Calculated properties

Task: estimate the hybrid DFT (HSE06) result for Cs replacing Rb in monoclinic RbKAuSb [P21/m] (1 in 8) (remark: doubtful: it includes the strain energy of another functional's geometry).
Answer: substitution energy 0.02 eV

Q: What does DFT (r2SCAN) give for a neutral Nb vacancy defect in tetragonal NbMo3 [P4/mmm] (32-atom cell)?
A: The mean outward shift of the defect site's first shell of neighbours is -0.041 Å and the largest shift of a host atom is 0.042 Å.

Q: What does DFT-LDA give for neutral Mg on the Pb site (site 1 of 3) in rhombohedral MgPb3S3Se [R3m] (32-atom cell, from the pure elements) (remark: doubtful: it includes the strain energy of another functional's geometry)?
A: The formation energy is -1.09 eV.

Task: estimate the DFT-LDA result for the neutral Sn self-interstitial in hexagonal Zr3Nb2Sn3 [P63/mcm] (32-atom cell).
Answer: density of states within about 0.4 eV of the Fermi level 0.599 states/eV per atom

Task: estimate the r²SCAN+SOC result for a tetragonal RhCu5(101) slab [P4/mmm] (10.0 Å film).
Answer: density of states within about 0.2 eV of the Fermi level 0.586 states/eV per atom

Task: estimate the AM05 result for monoclinic InAl4P3Sb2 [Cm].
Answer: calculated widest gap near the Fermi level 0.984 eV and calculated gap between filled and empty levels 0.984 eV

Task: estimate the hybrid DFT (HSE06) result for orthorhombic SrGa4O7 [Pmn21].
Answer: calculated widest gap near the Fermi level 4.498 eV and calculated gap between filled and empty levels 4.498 eV

Task: estimate the DFT (PBEsol) result for an orthorhombic BaHg2(110) slab [Imma] (6.5 Å film).
Answer: work function 2.92 eV

Task: estimate the DFT (r2SCAN) result for the (100) surface of Ga3Al2P5 [C2] (12.9 Å film).
Answer: electron affinity 3.60 eV

Task: estimate the PBEsol+DMFT result for tetragonal Hf4FeP [P4/mcc].
Answer: largest lasting moment of a d shell in the paramagnet 0.238 μB and largest instantaneous moment of a d shell 1.724 μB

Task: estimate the DFT (PBEsol) result for a triclinic Ti5Mo(001) slab [P-1] (6.6 Å film).
Answer: surface energy 1.98 J/m²

Q: What does SevenNet-0+D3(BJ) (machine-learned potential) give for a neutral Li-on-Nb antisite in Li2BaNb2O7 [I4/mmm] (24-atom cell, from the pure elements)?
A: The formation energy is 10.59 eV.

Q: What does DFT (r2SCAN) give for the (110) surface of IrCoCuAl [F-43m] (4.1 Å film)?
A: The surface energy is 1.92 J/m².

Q: What does DFT (PBEsol) give for monoclinic BaAgBiSe3 [P21/m]?
A: The elastic Debye temperature is 192.8 K.

Task: estimate the DFT (r2SCAN) result for the (001) surface of BaCu2S2 [Pnma] (20.4 Å film).
Answer: surface energy 0.69 J/m²

Q: What does DFT (PBEsol) give for an orthorhombic Ca2Al3(100) slab [Fdd2] (5.1 Å film)?
A: The density of states within about 0.2 eV of the Fermi level is 0.579 states/eV per atom.

Task: estimate the DFT (r2SCAN) result for a neutral Pd vacancy defect (12-fold site) in tetragonal YPd5Sn [P4/mmm] (28-atom cell).
Answer: mean outward shift of the defect site's first shell of neighbours -0.015 Å and largest shift of a host atom 0.063 Å

Q: What does DFT (PBEsol) give for a tetragonal CoPt2Ni(110) slab [P4/mmm] (3.8 Å film) (remark: doubtful: two programs disagree under PBEsol)?
A: The density of states within about 0.2 eV of the Fermi level is 1.520 states/eV per atom.

Task: estimate the hybrid DFT (HSE06) result for Co replacing Rh in orthorhombic RhPtGe2 [Pmn21] (1 in 8).
Answer: density of states within about 0.4 eV of the Fermi level 0.143 states/eV per atom

Q: What does HISS give for Fe replacing Ti in monoclinic ZrTiTe4 [P2/m] (1 in 4) (remark: doubtful: the k-mesh, or the interpolation on it, may be too coarse)?
A: The net spin moment of the cell is 3.25 μB and the largest spin moment on one atom is 3.474 μB.

Q: What does DFT (r2SCAN) give for Cl replacing Te (site 3 of 3) in rhombohedral MgTe [R3m] (1 in 12) (remark: doubtful: the moment doesn't fit the electron count, so bands are partly filled on this k-mesh)?
A: The calculated widest gap near the Fermi level is 2.356 eV and the calculated gap between filled and empty levels is 0.000 eV.
Experiment gives undoped MgTe (phase not stated) a band gap of 3.49 eV.

Task: estimate the HSEsol result for a (10-11) film of Na2Li2PbSb2 (about 8 Å thick (on the ordered crystal's own axes), with Ag for the outermost Li).
Answer: ionization energy 4.13 eV

Task: estimate the hybrid DFT (HSE06) result for a neutral Se vacancy defect in monoclinic Pb4SeTe3 [Pm] (32-atom cell).
Answer: calculated widest gap near the Fermi level 0.613 eV and calculated gap between filled and empty levels 0.613 eV

Task: estimate the rMS-RPBEl result for Au substituting for Rh in Rh4GaAl3 [P4/mmm] (1 in 16).
Answer: density of states within about 0.4 eV of the Fermi level 0.430 states/eV per atom